First-principles data

LDA run on ordered AlP0.5As0.5 [Pmc2_1] finished: calculated bandgap = 1.54 eV
HSEsol run on ordered Sn0.25Si0.75C [R3m] finished: calculated bandgap = 1.29 eV
HSE06 run on ordered Al0.5In0.5P [P-4m2] finished: calculated bandgap = 2.28 eV [lab value: Al0.5In0.5P (alloy, F-43m): smallest direct gap 2.61 eV (film, 6e+17 carriers per cm³, p-type cladding layer in laser structure, photoreflectance)]
PBE run on NbSe2, sheet finished: calculated bandgap = 0.00 eV